DFT results

When Ga4TeS3Se2 (P1) is calculated with MACE-MPA-0 (machine-learned potential), the aggregate shear-wave velocity VS is 2.134 km s⁻¹ and the elastic-constant Debye temperature TD is 238.3 K. When Na2CuAgCo4O8 (P-1) is calculated with PET-OMAD-S (machine-learned potential), the aggregate shear-wave velocity VS is 2.713 km s⁻¹ and the elastic-constant Debye temperature TD is 427.2 K.